Simulation summary

HSE06+D3 gives tetragonal MnSbO4 (I4_1/a) a V/N of 11.0 Å^3/atom.